Calculated properties

## Ba2SiSb4 (space group No. 122), temperature: 300
Boltzmann equation in r2SCAN results
r2SCAN BTE lattice thermal conductivity at 300 K, averaged over x, y and z: 0.54 W/mK
lowest directional κ_L at 300 K (r2SCAN, phonon BTE): 0.54 W/mK
r2SCAN Boltzmann-transport lattice thermal conductivity anisotropy (highest/lowest direction) at 300 K: 1.03
mean ratio of phonon line width to phonon frequency at 300 K (DFT-BTE, r2SCAN): 3.38 %
fractional contribution of intermode tunnelling to κ_ph at T = 300 K from the phonon Boltzmann equation in r2SCAN: 24.59 %

## Nb4Ta3Hf (space group No. 229)
r2SCAN results
calculated VBM–CBM gap: 0.00 eV

## Mo3Ga4Mn2BeZnO16 (space group No. 156)
HSE06 results
calculated VBM–CBM gap: 2.31 eV

## Ta4SrLi3O12 (space group No. 204)
r2SCAN+rVV10, from the Fermi surface results
mean intraband plasma frequency: 2.74 eV

## K3SbTe3 (space group No. 198), temperature: 600, bands: hse06, doping: 21
Boltzmann transport at a constant relaxation time (r2SCAN's bands fitted to HSE06's, without spin-orbit coupling) results
p-type Seebeck coefficient S (CRTA, p = 10²¹ cm⁻³, T = 600 K): 173 μV/K
conductivity mass for p-type doping of 10²¹ cm⁻³ at 600 K: 8.58 m0
hole complexity factor at 600 K and p = 10²¹ cm⁻³: 0.3
p-type power factor maximised over carrier concentration at 600 K for a 10 fs scattering time: 10.0 μW/(cm K²)
peak thermoelectric power factor (PF) for holes along the most favourable axis at 600 K with a constant relaxation time of 10 fs: 10.0 μW/(cm K²)
p-type power factor anisotropy at 600 K (best-axis peak over worst-axis value at the same doping): 1.0

## NaB5C10N5 (space group Cm)
r2SCAN results
modulus of rigidity (G): 96 GPa
Young's modulus: 231 GPa

## osmium tetraboride (OsB4) (space group No. 137)
HSE06 results
calculated direct gap E_g^dir: 3.07 eV
calculated SOC-corrected band gap: 2.75 eV

## BiSbSeS3 (space group No. 12)
r2SCAN+rVV10 results
cell volume per atom: 25.2 Å³ per atom

## β-AlGaO3
HSE06 results
high-frequency dielectric constant: 3.24
min. optical phonon freq. (Γ point): 122 1/cm
frequency of the highest optical mode at the Γ point (LO–TO splitting included): 857 1/cm

## V2NaCsO6 (space group No. 15)
r2SCAN results
ΔH_f: -2.52 eV per atom

## V3SiC (space group No. 63)
r2SCAN results
total magnetic moment per atom: 0.00 μB/atom

## Ni4WTa3B4 (space group No. 6)
r2SCAN results
ΔH_f: -0.60 eV per atom

## MgNiO2 (space group P4/nmm), temperature: 300
Boltzmann equation in PET-OMat, on a structure that the potential relaxed and DFT didn't results
relative weight of the Wigner coherence term in κ_lat at 300 K (BTE with an ML interatomic potential): 1.65 %
Γ_4ph/Γ_total of heat-carrying modes (300 K, BTE, ML potential): 6.0 %
MLIP-BTE mean free path Λ_50 at 50% thermal conductivity accumulation at 300 K: 149.8 nm
BTE-calculated a-axis lattice thermal conductivity κ_L at T = 300 K using a machine learning potential (MLP): 27.03 W/mK
lattice thermal conductivity along the b axis at 300 K from the Boltzmann transport equation with a machine-learning potential: 27.03 W/mK
κ_L along c at 300 K (MLIP-BTE): 22.65 W/mK

## rubidium metasilicate (Rb2SiO3) (space group No. 176)
r2SCAN results
ρ: 2.80 g/cm3
E_hull (compound itself excluded from the hull): 166 meV per atom
cohesive energy: 4.78 eV per atom

## Be3Mn (space group No. 194), double counting: fixed, bands: r2scan, kelvin: 600
r2SCAN+DMFT at 600 K with a fixed double counting results
resistivity change with the assumed scattering rate scaled by 0.1: 27 %
κ_e(600 K) from paramagnetic DMFT: 11.8 W/mK

## FLiBe (Li2BeF4) (space group No. 63)
r2SCAN results
high-frequency dielectric constant: 1.92
lowest optic-mode frequency ω_opt,min: 103 1/cm
frequency of the highest optical mode at the Γ point (LO–TO splitting included): 973 1/cm
Pekar factor 1/ε_∞ − 1/ε_0: 0.392